- Pd5Al2 (space group C2/c, No. 15): EAM (force field) (remark: without LO-TO splitting) top zone-centre optical mode 288 cm-1
- InGa5Te3Se3 (space group Cm, No. 8): MACE-MPA-0+D3(BJ) (machine-learned potential) (remark: without LO-TO splitting) top zone-centre optical mode 259 cm-1
- MgPb4Se5 (space group C2/m): MACE-MPA-0 (machine-learned potential) (remark: without LO-TO splitting) top zone-centre optical mode 176 cm-1
- MgNi4P2 (space group R-3m, No. 166): PET-OMat-S (machine-learned potential) (remark: without LO-TO splitting) top zone-centre optical mode 377 cm-1
- Cr3C2 (space group R-3c): LDA (remark: without LO-TO splitting) top zone-centre optical mode 739 cm-1
- Sc2TiZn6 (space group P6/mmm, No. 191): PBEsol (remark: without LO-TO splitting) top zone-centre optical mode 251 cm-1
- Nb8Au (space group I4/mmm, No. 139): PBEsol (remark: without LO-TO splitting) top zone-centre optical mode 235 cm-1
- BaMgAg (space group P4/nmm, No. 129): SevenNet-l3i5 (machine-learned potential) (remark: without LO-TO splitting) top zone-centre optical mode 177 cm-1
- NaLiBe2As2 (space group P-3m1, No. 164): PET-OMAD-S+D3(BJ) (machine-learned potential) (remark: without LO-TO splitting) top zone-centre optical mode 611 cm-1
- Ti2FeIn (space group P4/mmm, No. 123): SevenNet-0 (machine-learned potential) (remark: without LO-TO splitting) top zone-centre optical mode 261 cm-1
- Nb4Ir5Zn (space group P4/mmm, No. 123): PBEsol (remark: without LO-TO splitting) top zone-centre optical mode 233 cm-1
- Mg2Zn3SSe4 (space group Imm2): PET-OMat-S (machine-learned potential) (remark: without LO-TO splitting) top zone-centre optical mode 351 cm-1
- PdAgSn4 (space group P4/mmm, No. 123): PBEsol (remark: without LO-TO splitting) top zone-centre optical mode 154 cm-1
- Ge5Si (space group P2_1/m, No. 11): PET-MAD-S 1.6 (machine-learned potential) (remark: without LO-TO splitting) top zone-centre optical mode 383 cm-1
- Sc2Mn3Ge (space group P6_3/mmc, No. 194): PBEsol (remark: without LO-TO splitting) top zone-centre optical mode 327 cm-1
- Y3Cu4Zn2 (space group C2/m, No. 12): SevenNet-l3i5 (machine-learned potential) (remark: without LO-TO splitting) top zone-centre optical mode 198 cm-1